{"compound": "tetragonal Ga₂AuCuCa", "space_group": "I4̄m2, #119", "method": "r2SCAN", "heat of formation [eV/atom]": -0.45}
{"compound": "K3Ho3ZrSe8", "space_group": "R-3m", "method": "r²SCAN+rVV10", "heat of formation [eV/atom]": -1.95}